First-principles data

a shorted capacitor of wurtzite Al0.67Sc0.33N (0001) between Mo(110) electrodes, 8 cation planes thick, ordered alloy with zigzag chains of the rarer cation, bcc Mo strained to fit the film, single domain, with 1/3 O added for each outermost cation at its top interface, polarized away from the top interface | r2SCAN+rVV10 (remark: not checked against measurements) | bulk value of the average out-of-plane cation–anion polar shift 0.50 Å